Calculated properties

Calculations on TlBa2BiTe4 in C2/m with r2SCAN yield a net moment of 0.00 μB/atom. With PBE, we obtain for the strontium copper antimonide SrCuSb2 in P4/nmm a net moment of 0.00 μB/atom. Calculations on LaNi4Pd in Cmmm with PBE yield a net moment of 0.22 μB/atom. With r²SCAN0, we obtain for the calcium beryllium oxide CaBe2O3 in Cmc2_1 a net moment of 0.00 μB/atom.